Computed values

With GGA-PBEsol, we obtain for a sheet of WSSe (+2% biaxial strain in its plane) a lowest ω_opt(Γ) (< 0 if imaginary) of 199.2 cm-1.
With LDA, we obtain for Ba2ScTaO6 in #123 (remark: doubtful) a hole conductivity effective mass (directional harmonic mean) of 1.562 m_0.